DFT results

With GAM, we obtain for Pb2SeS (space group C2/m) an E<sub>form</sub> of -0.44 eV atom⁻¹. With r2SCAN+D3(BJ), we obtain for In5As4Sb (space group Imm2) an E<sub>form</sub> of -0.33 eV atom⁻¹. Calculations on MgZn<sub>7</sub>Si<sub>4</sub> (space group No. 215) with DFT-HSE06 yield an E<sub>form</sub> of 0.09 eV atom⁻¹. Calculations on LuCo<sub>4</sub>Au (space group No. 216) with DFT-r2SCAN yield an E<sub>form</sub> of -0.18 eV atom⁻¹. Calculations on La<sub>2</sub>AlPtGe<sub>2</sub> (space group No. 7) with DFT-r2SCAN yield an E<sub>form</sub> of -0.99 eV atom⁻¹. With LAK, we obtain for MgHf<sub>2</sub>Ti (space group No. 123) an E<sub>form</sub> of 0.07 eV atom⁻¹. Calculations on LaNiZn<sub>4</sub> (space group No. 187) with MACE-MPA-0 (machine-learned potential) yield an E<sub>form</sub> of -0.34 eV atom⁻¹. With DFT-HSE06, we obtain for AgNbMoAl (space group P4mm) an E<sub>form</sub> of 0.13 eV atom⁻¹. With DFT-PBEsol, we obtain for Sr<sub>3</sub>Cu<sub>2</sub>O<sub>5</sub> (space group No. 71) an E<sub>form</sub> of -2.01 eV atom⁻¹. With DFT (LDA), we obtain for In2Ga3AlAs6 (space group P-4m2) (remark: doubtful: it includes the strain energy of another functional's geometry) an E<sub>form</sub> of -0.28 eV atom⁻¹. With DFT (LDA), we obtain for Na<sub>3</sub>AlAs<sub>2</sub> (space group No. 72) an E<sub>form</sub> of -0.52 eV atom⁻¹. Calculations on stannite Ag<sub>2</sub>ZnSiSe<sub>4</sub> with DFT-PBEsol yield an E<sub>form</sub> of -0.32 eV atom⁻¹.